We ran hybrid DFT (HSE06) on P substituting for O (site 1 of 5) in Ba2TiSnO6 in Pmm2 (1 in 24) and found that its computed max. energy gap near E_F is 1.385 eV, its computed ε(lowest unoccupied) − ε(highest occupied) is 1.385 eV, its total magnetic moment per cell is 1 μB and its max. atomic spin moment m_s is 0.459 μB.
We ran DD-RSH-CAM on a neutral Rb-on-Ag antisite in Rb5AgSb2 in R-3m (32-atom cell) (remark: doubtful) and found that its computed max. energy gap near E_F is 1.110 eV.
As measured, undoped GeSe2 (amorphous) has an optical gap of 2.2 eV (optical absorption). When a magnesium-for-germanium substitution in cristobalite-like GeSe2 in I-42d (dopant: Mg, 25%) is calculated with r2SCANh, the computed max. energy gap near E_F is 1.600 eV and the computed ε(lowest unoccupied) − ε(highest occupied) is 1.600 eV.
When a bismuth-for-mercury substitution in trigonal Cd5HgS4Se2 in P3m1 (1/4 substitution) is calculated with v2-sregTM, the computed max. energy gap near E_F is 0.960 eV and the computed ε(lowest unoccupied) − ε(highest occupied) is 0.000 eV.